First-principles data

[PBEsol on HSE06 geometries] anatase (titania), Cu_Ti defect, +2 charge state, S = 5/2, symmetry close to Cs (remark: a lower, rearranged state exists): spin population summed over all Cu atoms = 0.95 electrons, spin population summed over all O atoms = 4.13 electrons, spin population summed over all Ti atoms = -0.08 electrons
[rev-vdW-DF2] pristine Si(001)(2×1), band of the symmetric B-H stretch of BH2 bonded to Si (one mode per cell) at the reacting site after the step BH3(g) → BH2* + H* (at the two atoms of one dimer (bare Si and bare Si)), 2.4 nm² per periodic cell (remark: the product may have lower forms): harmonic wavenumber = 2501 cm^-1
[transition-state theory on HSE06-D3(BJ)//r2SCAN+rVV10] GaAs(110), with one OH on each top Ga and one H on each top As, etch step *Ga + *OH + HI(g) → *Ga-I + H2O(g) (HI turning OH into H2O), 1.35 nm² slab cell (remark: not checked against measurements; a higher saddle may lie on the way; the saddle covers only a later part of the step; the surface is metastable, as it has a lower form): log k (k in s⁻¹) for barrier crossing from the initial state at 25 °C = 10.6, log k (k in s⁻¹) for barrier crossing from the initial state at 250 °C = 11.2, log k (k in s⁻¹) for barrier crossing from the initial state at 600 °C = 11.6
[ωB97M-V//r2SCAN+rVV10] fluorinated (-111) facet of m-HfO₂ carrying 18.3 F per square nanometre, reaction Hf* + 4 F* + SiI4(g) → Hf vacancy + HfF3I(g) + SiFI3(g) at a top Hf atom (originally bonded to already come out onto the surface, 6.3 Å from its site, and has 6 F), on a reconstructed surface, cell area 1.31 nm² (remark: r2SCAN+rVV10 missed its lab check on which materials etch; the surface has many rebuilt forms, and lower ones may exist; the surface is metastable, as it has a lower form): overall reaction energy per atom removed = 2.69 eV